Calculated properties

Pt2SSe3, nanosheet / PBE (remark: doubtful) / CBM depth below vacuum 4.60 eV
S8Sn3Zr, nanosheet, biaxially strained in plane by -1.2% / r²SCAN / CBM depth below vacuum 5.78 eV
phosphorus, nanosheet / LDA / CBM depth below vacuum 4.57 eV
CaO4Sn3, nanosheet, in the unit cell of PbSn3O4 / HSE06@PBE (remark: doubtful) / CBM depth below vacuum 3.33 eV
MoS2Se2W, nanosheet, biaxially strained in plane by +2.25% / revTPSS / CBM depth below vacuum 4.35 eV
In6SSe5, nanosheet, -2% uniaxial strain along the shortest lattice vector / r²SCAN / CBM depth below vacuum 4.23 eV
Sb2Se2SnTe2, nanosheet / PBE (remark: doubtful) / CBM depth below vacuum 4.36 eV
GaIn3Se4, nanosheet, biaxially strained in plane by +1% / HSE06@PBE (remark: doubtful) / CBM depth below vacuum 4.09 eV
gallium(II) sulfide, nanosheet / PBEsol+D3 / CBM depth below vacuum 3.83 eV
In2SSe, nanosheet, +4% in-plane uniaxial strain perpendicular to the shortest lattice vector, other dimensions fixed / PBE0@PBE / CBM depth below vacuum 4.01 eV
NbS6TaW, nanosheet / WC / CBM depth below vacuum 5.79 eV
BrClNi, nanosheet / PBE (remark: doubtful) / CBM depth below vacuum 4.95 eV
molybdenum ditelluride, nanosheet / PBE / CBM depth below vacuum 3.81 eV
BiPS3, nanosheet / PBE+D3(BJ) / CBM depth below vacuum 4.83 eV
PbS2Se2Sn3, nanosheet, biaxially strained in plane by +1.5% / PBEsol (remark: doubtful) / CBM depth below vacuum 3.46 eV
GeBiGaSe4, sheet / PBEsol / CBM depth below vacuum 4.85 eV
S3SeW2, nanosheet / r²SCAN (remark: doubtful) / CBM depth below vacuum 3.51 eV
SSeZr, nanosheet, in the unit cell of SnSSe / HSE06 / CBM depth below vacuum 5.01 eV
hafnium disulphide, nanosheet / HSEsol / CBM depth below vacuum 4.97 eV
CaCl4Zn, nanosheet, biaxially strained in plane by +1.5% / revPBE+D3 / CBM depth below vacuum 3.74 eV
MgP2S6Sn, nanosheet / HSEsol / CBM depth below vacuum 3.67 eV
Bi3SbSe6, nanosheet / PBE (remark: doubtful) / CBM depth below vacuum 5.12 eV
Al4SSe2Te, nanosheet, +4% in-plane uniaxial strain perpendicular to the shortest lattice vector / PBE+D3(BJ) (remark: doubtful) / CBM depth below vacuum 3.86 eV
Cl6NiRu, nanosheet / RPBE / CBM depth below vacuum 5.74 eV